Computed values

When Zr4TiSe5 (space group C2/m) is calculated with mBEEF, the heat of formation is -1.11 eV atom⁻¹.
When intermetallic Ti4MoWNi2 (space group P4/mmm) is calculated with r2SCAN, the heat of formation is -0.22 eV atom⁻¹.
When Mo2ZrTiSi4 (molybdenum zirconium titanium silicide) (space group Pm) is calculated with PET-OMAD-S (machine-learned potential), the heat of formation is -0.63 eV atom⁻¹.
When intermetallic MnNiSn (space group F-43m) is calculated with PBEsol, the heat of formation is -0.06 eV atom⁻¹.
We ran WC on intermetallic YNiCu (space group Pmma) (remark: doubtful: it includes the strain energy of another functional's geometry) and found that its heat of formation is -0.33 eV atom⁻¹.
When Cu6PbWTe8 (space group F-43m) is calculated with SG4, the heat of formation is -0.01 eV atom⁻¹.
We ran r2SCAN on Re3P (rhenium phosphide) (space group I-4) and found that its heat of formation is -0.05 eV atom⁻¹.
When Cs2LuScTe4 (cesium lutetium scandium telluride) (space group R-3m) is calculated with PBEsol, the heat of formation is -1.28 eV atom⁻¹.
When SnPt2MoTe8 (tin platinum molybdenum telluride) (space group P2/m) is calculated with rev-vdW-DF2, the heat of formation is -0.17 eV atom⁻¹.
When NaLiZnTe2 (space group I-4m2) is calculated with PET-OMAD-S (machine-learned potential), the heat of formation is -0.71 eV atom⁻¹.
We ran N12 on Pd4Zn3Al (space group I4/mmm) and found that its heat of formation is -0.66 eV atom⁻¹.
When NbCrW4CN5 (space group Pm) is calculated with HSE06, the heat of formation is -0.42 eV atom⁻¹.
When BaNa2GeSSe3 (space group Cmm2) is calculated with PET-OMAD-S (machine-learned potential), the heat of formation is -1.11 eV atom⁻¹.
We ran vdW-DF on intermetallic HfZn3AlGa2 (space group C2/c) (remark: doubtful: it includes the strain energy of another functional's geometry) and found that its heat of formation is -0.15 eV atom⁻¹.
We ran r2SCAN on AuScTe2 (gold scandium telluride) (space group I-42d) and found that its heat of formation is -0.71 eV atom⁻¹.
We ran PET-OMAD-S+D3(BJ) (machine-learned potential) on Rb3NbSe3Te (space group Cmc2_1) (Cm chemical order, 40% hetero-pairs) and found that its heat of formation is -0.95 eV atom⁻¹.
When intermetallic InGa2 (space group I4/mmm) is calculated with RPA@r2SCAN (remark: doubtful: it includes the strain energy of another functional's geometry), the heat of formation is 0.09 eV atom⁻¹.
We ran SevenNet-l3i5 (machine-learned potential) on ZrPd2NiGe2 (zirconium palladium nickel germanide) (space group P-4m2) and found that its heat of formation is -0.51 eV atom⁻¹.
When C2H12Tl2N2 (space group P2_1/c) is calculated with PET-MAD-S 1.6+D3(BJ) (machine-learned potential), the heat of formation is 0.13 eV atom⁻¹.
When Ta2NbC3 (tantalum niobium carbide) (space group Cmcm) is calculated with PBEsol, the heat of formation is -0.67 eV atom⁻¹.
We ran r2SCAN on intermetallic CrRh5 (space group Cmmm) (remark: doubtful: it includes the strain energy of another functional's geometry) and found that its heat of formation is -0.09 eV atom⁻¹.
We ran SevenNet-0 (machine-learned potential) on Be3HgSe4 (beryllium mercury selenide) (space group P-43m) and found that its heat of formation is -0.58 eV atom⁻¹.
We ran r2SCAN+D3(BJ) on Zr2NbPtS8 (zirconium niobium platinum sulfide) (space group Imm2) and found that its heat of formation is -1.18 eV atom⁻¹.
When Ga6PAs5 (space group C2) is calculated with AM05 (remark: doubtful: it includes the strain energy of another functional's geometry), the heat of formation is -0.34 eV atom⁻¹.
We ran PBEsol+D3 on In2SeS (space group R3m) and found that its heat of formation is -0.58 eV atom⁻¹.
When intermetallic MnCo2Ga3 (space group P4/mmm) is calculated with MS1 (remark: doubtful), the heat of formation is -0.29 eV atom⁻¹.
We ran rev-vdW-DF2 on intermetallic Hf6HgBi2 (space group P-62m) (remark: doubtful: it includes the strain energy of another functional's geometry) and found that its heat of formation is -0.08 eV atom⁻¹.
We ran WC on TaNbAsP (space group Cm) (remark: doubtful: it includes the strain energy of another functional's geometry) and found that its heat of formation is -0.85 eV atom⁻¹.
We ran TPSS on Pd2CuSn (space group Pmmm) (remark: doubtful: it includes the strain energy of another functional's geometry) and found that its heat of formation is -0.37 eV atom⁻¹.
We ran PET-OMAD-S (machine-learned potential) on SrTiIrGa (space group F-43m) and found that its heat of formation is -0.11 eV atom⁻¹.
We ran PET-OMat-S (machine-learned potential) on Au7Pt (space group I4/mmm) and found that its heat of formation is 0.00 eV atom⁻¹.
We ran MS0 on PbHf2ZrO7 (lead hafnium zirconium oxide) (space group P2_1/m) (remark: doubtful: it includes the strain energy of another functional's geometry) and found that its heat of formation is -3.23 eV atom⁻¹.